crystal  space group  system  method  remark  result
VCoB3  Cmcm  r²SCAN meta-GGA geometry, axes labelled b, a, c from longest to shortest  DFT-r2SCAN  -  mean Fermi velocity 3.64 ×10⁵ m/s
amorphous InGaZnO_x (In/Ga/Zn molar ratio 1/3/2)  -  O atom (bonded to 1 In and 2 Ga; 3.16 Å from the defect) at interstitial H (charge +1; as a hydroxyl; nearest metals Ga at 2.3 Å, Zn at 2.4 Å, Zn at 2.7 Å, Zn at 2.7 Å and Ga at 3.2 Å)  HSE06 on r²SCAN geometries  such values missed their lab check; a learned potential made the glass  quadrupole coupling C_Q of ¹⁷O 4.98 MHz
O2(ads) on Ru(0001) with an initial EtCp coverage of 1.3 per nm²  -  lateral cell area: 1.59 nm²  RPBE//rev-vdW-DF2  the same calculation in rev-vdW-DF2 missed its lab check on clean surfaces; an adsorbed state may be short-lived; only a state on top of the layer, and a chemisorbed one may have been missed  adsorption energy (negative if bound) 0.02 eV
an isolated pair of neutral H and P atoms  -  lowest electronic state found, the interaction energy over the bare nuclei's repulsion  scalar-relativistic r²SCAN  not checked against measurements  screening function (1.2 Å apart) -0.0140
aqueous oxidation of the Si-Si bond of Si(OH)-Si across the dimer of a nine-atom cage cut from Si(100) and capped with H (a cluster model of silicon) by HO2⁻  -  with 3 extra water molecules treated explicitly, 1 mol L⁻¹ etchant, oxidation via a multistep mechanism  r²SCAN-D4/SMD//B3LYP-D4  this method missed its lab check  Gibbs energy barrier at 25 °C (largest rise from the reactants or any minimum reached first) 37.9 kJ/mol; log10 of the Eyring rate per bond in s⁻¹ (25 °C, 1 mol/L of etchant) 6.1
dissociative electron attachment to gas-phase AlH(SiH3) forming SiH3⁻ and AlH  -  -  r²SCAN-D4//ωB97X-D3(BJ)  not checked against measurements  thermochemical threshold energy at 0 K 0.46 eV
(10-10) surface of fluorinated wurtzite-type ZnO, 11.9 F atoms/nm²  -  ligand transfer F* + Ga(CH3)3 → CH3* + GaF(CH3)2, which hands CH3 to a top Zn atom (originally bonded to 4 F and 1 O), A = 1.34 nm² per surface cell  rev-vdW-DF2//r²SCAN+rVV10  not checked against measurements; the surface is metastable, as it has a lower form  adsorption energy before reaction (negative if bound) -0.61 eV; reaction energy (from the separated reactants to the separated products) 0.14 eV; reaction energy (from the separated reactants to the adsorbed products, before desorption) -1.01 eV; desorption energy of the gaseous product 1.15 eV; reaction energy (from the separated reactants to the separated products, in the surface's lowest form found) -0.09 eV
amorphous WO3 with 4.1 OH/nm² (model of the native oxide on W)  -  reaction O-[C3H9Si]* + MoCl5 → O-MoCl4* + [C3H9Si]Cl at a full inhibitor layer of (dimethylamino)trimethylsilane (bound by SiMe3(NMe2) + H* → SiC3H9* + C2H7N; 2.7 per nm²), cell footprint 1.46 nm², gas pressure set to 10 Pa  transition-state theory on HSE06-D3(BJ)//r²SCAN+rVV10  not checked against measurements; a surface atom is drawn up, over an unknown barrier; an unconfirmed saddle; one patch of a glass that a learned potential made; with estimated vibrations  log10 of the net rate per site in s⁻¹, ignoring competing reactions (250 °C) -17.4; log10 of the net rate per site in s⁻¹, ignoring competing reactions (400 °C) -13.9; log10 of the net rate per site in s⁻¹, ignoring competing reactions (550 °C) -11.7
clean Si(001)-2×1, with its top layer of Sb  -  reaction Sn (adatom) + Sb (top layer) → Sn (top layer) + Sb (adatom) (incorporation of an adatom), 2.36 nm² cell  r²SCAN+rVV10  -  Hirshfeld charge of the Sn atom (as an adatom) 0.16 e
hydrolytic cleavage of the silicon–oxygen bond of the SiO2 model compound SiF3-OSi(OH)2F by H2O in an aqueous medium  -  +3 explicit H2O, pure H2O, associative  ωB97M-V/SMD//B3LYP-D4  this method missed its lab check  electronic energy of the third intermediate relative to the separated reactants (adduct) -38.3 kJ/mol; electronic energy of the fourth transition state relative to the separated reactants (Si-O breaks) -37.1 kJ/mol; electronic energy of the product complex relative to the separated reactants -51.7 kJ/mol
vacancy-compensated Ga-doped Pca2₁ Hf0.5Zr0.5O2, Ga on 6.25% of cation sites and vacancies on 1.56% of O sites  -  (001) film, -1% biaxial strain, one Hf15Zr15Ga2O63 SQS, lowest-barrier unconstrained switching path found, 32 f.u.  HSE06 on r²SCAN+rVV10 geometries  not checked against measurements  switching barrier 28.2 meV per formula unit
transition state for the gas-phase ligand-exchange reaction MoF6 + AlI3 → MoF5I + AlFI2  -  step 1 of 2 on the singlet surface  ωB97X-V  -  Mo-F distance (bond that the reaction breaks) 2.00 Å; Mo-F Mayer bond order (bond that the reaction breaks) 0.46; Al-I distance (bond that the reaction breaks) 2.51 Å; Al-I Mayer bond order (bond that the reaction breaks) 1.01; Mo-I distance (bond that the reaction forms) 3.75 Å; Mo-I Mayer bond order (bond that the reaction forms) 0.24